a regular Ge-O bond near the interface of GeO2 on Ge(001), 1.4 Å into the amorphous GeO2 from interface 1, total charge 0, reaction: Ge-O + H2 → Ge-H + H-O by r²SCAN+rVV10 (remark: one path at one site in one model; may include a change elsewhere in the stack; not checked against measurements) -> forward barrier 1.52 eV, reverse barrier 1.68 eV, reaction energy (final less initial state) -0.16 eV
ZnInGaO₄ in #160, point defect Co(Zn), ordered model, charge +1, 4 unpaired electrons by hybrid DFT (HSE06) (remark: its small supercell probably lowers the symmetry) -> distance from Co to O (the nearest O) 1.85 Å, stretching force constant between Co and O (the nearest O) 9.6 eV/Å², distance from Co to O (the 2nd nearest O) 1.89 Å, stretching force constant between Co and O (the 2nd nearest O) 6.2 eV/Å², distance from Co to O (the 3rd nearest O) 1.92 Å, stretching force constant between Co and O (the 3rd nearest O) 6.8 eV/Å²
β-Si3N4(0001) with 6.0 OH and 6.0 NH per nm², etch step (*N)2SiF2 + HF(g) → (*N)SiF3 + *NH (HF breaking the Si-N back bond; once the site has reacted with 1 HF; the site also has a dative bond to *NH2), 1.50 nm² cell by rev-vdW-DF2//r²SCAN+rVV10 (remark: not checked against measurements; other bonds change too; the surface is metastable, as it has a lower form) -> reaction energy (from the separated reactants to the product, at the best site found) -1.61 eV
IrSi in #62, molybdenum diffusion by exchange with a vacancy, on Ir's site, paired with a vacancy of Ir, axes b < a < c by RPBE on r²SCAN geometries (remark: the same calculation in r2SCAN missed its lab check; an upper bound) -> activation energy of diffusion at a fixed vacancy concentration 2.46 eV
Sr-doped polar orthorhombic HfO₂ (Pca2₁) with Sr on 3.12% of cation sites and charge-compensating vacancies on 1.56% of O sites, (001) film at +2% biaxial strain, one quasi-random Hf31SrO63 cell, uniform polarization reversal with oxygen crossing the cation planes, through Pbcm by DFT-LDA (remark: not checked against measurements) -> switching barrier 155.0 meV per formula unit, energy of the reversed state relative to the start, with the dopants left in place -0.1 meV per formula unit, spontaneous polarization (half the charge switched along c) 66.8 μC/cm²
amorphous In-Ga-Zn oxide (In:Ga:Zn = 2:3:1), O atom (bonded to 3 In and 1 Ga; 4.00 Å from the defect) at interstitial H (charge -1; as a hydroxyl; nearest metals Ga at 2.6 Å, Ga at 2.6 Å, Ga at 2.8 Å, Ga at 3.4 Å and Zn at 3.4 Å) by HSE06 on r²SCAN geometries (remark: such values missed their lab check; a learned potential made the glass; it may ionize in a larger cell; metals trap two of the electrons, and in HSE06 such forms are almost never as stable as charge +1; the sign means little, as η is near 1) -> quadrupole coupling C_Q of ¹⁷O 2.74 MHz
breaking of the Si-O bond in a cluster model of SiO₂, Si(OH)F₂-OSiH₃, on reaction with H₃PO₄ in the aqueous phase, 4 further explicit waters, etchant at 1 mol/L, associative path by ωB97M-V/SMD//B3LYP-D4 (remark: this method missed its lab check; in ωB97M-V/SMD it lies below a neighboring minimum, so is no barrier from that side) -> Gibbs energy of the second transition state relative to the separated reactants (H transfer, 25 °C) 39.3 kJ/mol
clean distorted cubic TaN(100) surface with an adsorbed Re_4 cluster, lowest form found, unreacted with the surface by RPBE (remark: the same calculation in r2SCAN+rVV10 missed its lab check; rests on an intact structure that is metastable against reacting with the surface; a soft, vacancy-free slab, unlike the real crystal) -> binding energy per atom against isolated adatoms (positive if bound) 1.30 eV, energy to detach one atom as an isolated adatom 2.15 eV, energy per atom relative to the bulk metal 2.24 eV, binding energy per atom against free atoms (positive if bound) 4.81 eV, energy to split into adsorbed clusters of 2 and 2 atoms 2.45 eV